First-principles data

crystal, symmetry, method, result
BeZn5Te6 (beryllium zinc telluride), P3m1, MACE-MPA-0 (machine-learned potential), volume 28.7 Å³/atom
Mg2IrCuN2 (magnesium iridium copper nitride), Pmmm, r²SCAN, lowest optical phonon at the zone centre (negative if imaginary) -98.88 cm⁻¹